PET-OMat-S (machine-learned potential) run on KReBr6 [R-3, rhombohedral], ε_biax = -1% in the (0001) plane finished: volume = 35.5 Å³/atom
PET-MAD-S 1.6+D3(BJ) (machine-learned potential) run on M'-lutetium orthotantalate [P2/c, monoclinic], ε_biax = +1.5% in the (010) plane finished: energy relative to the unstrained cell = 5.646 meV/atom, mean in-plane stress, positive in tension = 4.996 GPa
mBJ run on double perovskite Sr2AlTaO6 [Fm-3m], +1.5% biaxial strain in the (110) plane finished: calculated band gap = 4.71 eV
LAK run on Bi2Au2Sn [P3m1, trigonal] finished: calculated band gap = 0.00 eV
PBEsol run on MoP2 [C2/m], +1.2% uniaxial strain along [001] finished: volume = 14.4 Å³/atom
PBEsol run on GdZnSi [P-6m2] finished: longitudinal speed of sound in a polycrystal = 5.065 km/s, transverse speed of sound in a polycrystal = 3.124 km/s, elastic Debye temperature = 381.9 K
optPBE-vdW run on SnMoS4, isolated sheet finished: electron affinity = 5.98 eV
r2SCAN run on Mg2SnHg2Te5 [R3m, rhombohedral] finished: volume = 28.4 Å³/atom
r2SCAN-L run on fcc elemental gallium finished: density of states within about 0.2 eV of the Fermi level = 0.403 states/eV per atom, mean Fermi velocity = 15.32 10⁵ m/s, energy relative to the Pa-3 structure = -8.59 meV/atom
vdW-DF3-opt1 run on CaPdCuGa2 [I-4m2, tetragonal], pressure: 5 GPa finished: density of states within about 0.2 eV of the Fermi level = 0.509 states/eV per atom
r2SCAN run on PbHg2SeTe2 [P3m1, trigonal] (remark: doubtful: the gap is so narrow that the bands may be inverted) finished: hole mass (harmonic mean over directions) = 0.410 m_e
PET-OMAD-S (machine-learned potential) run on SrAu2S2 [P-3m1, trigonal] (remark: doubtful: the cell is unstable against strain in DFT) finished: elastic constant C11 = 135.3 GPa, elastic constant C12 = 78.46 GPa, elastic constant C13 = 26.17 GPa, elastic constant C33 = 42.61 GPa, elastic constant C44 = -18.61 GPa
HSE06 run on Na4BaAs2 [R-3m], +1% biaxial strain in the (10-10) plane finished: volume = 27.4 Å³/atom
r2SCAN run on cesium manganese tribromide [P6_3/mmc, hexagonal], ε_biax = +1% in the (0001) plane (remark: not the ground state; doubtful) finished: hole mass (harmonic mean over directions) = 1.277 m_e
PBEsol+D3(BJ) run on ordered In0.25Al0.75Se [P6_3mc, hexagonal] finished: mean electron mass = 0.43 m_e
r2SCAN run on InGa3Sb3As [R3m], -2% uniaxial strain along [11-20] finished: mean transverse strain = 0.461 %
PBEsol run on ordered KLi2Sb0.5As0.5 [Pmm2, orthorhombic], ε_biax = +0.75% in the (001) plane finished: onset of strong absorption (10 per μm) = 2.101 eV, reflectance at 589 nm = 32.54 %, refractive index at 589 nm = 3.588, extinction coefficient at 589 nm = 0.475, refractive index at 193 nm = 0.803, extinction coefficient at 193 nm = 1.453
MACE-MPA-0 (machine-learned potential) run on SrCu2O3 [Cmmm, orthorhombic], +1.5% strain applied along the [001] axis finished: energy relative to the unstrained cell = 0.878 meV/atom, uniaxial stress, positive in tension = 1.349 GPa
LDA run on CuOCl [Pna21] finished: volume = 16.0 Å³/atom
PET-MAD-S 1.6 (machine-learned potential) run on Zr3NiO [Cmcm, orthorhombic], -1% strain applied along the [100] axis finished: volume = 16.1 Å³/atom
PBEsol+SOC run on GdCuSTe [R-3m, rhombohedral] finished: largest spin moment on one atom = 6.703 μB, largest orbital moment on one atom, in size = 0.066 μB
WC run on CaTiIrAl [P4/nmm, tetragonal], ε_biax = -1.5% in the (110) plane finished: calculated band gap = 0.00 eV
PET-OMAD-S (machine-learned potential) run on Na2LiWO3H3 [R3, rhombohedral] finished: volume = 12.3 Å³/atom
PBE0 run on Ba3ZnAs2O [P4/mmm, tetragonal], pressure: 0.5 GPa finished: onset of strong absorption (10 per μm) = 2.736 eV, reflectance at 589 nm = 19.13 %, refractive index at 589 nm = 2.542, extinction coefficient at 589 nm = 0.162, refractive index at 193 nm = 1.981, extinction coefficient at 193 nm = 1.691